Computed values

| formula | space group | case | functional | result |
|---|---|---|---|---|
| beta-La | - | - | r²SCAN | formation energy 0.0 eV/atom |
| BaCoF7Zn | P2_1/c | - | r²SCAN+U | mean atomic volume 13 Å³/atom |
| Co8Fe | I4/mmm | (411) slab | r²SCAN | specific surface energy 2.6 J m⁻² |
| Sb2Ti | I4/mcm | (110) slab | r²SCAN | specific surface energy 1.0 J m⁻² |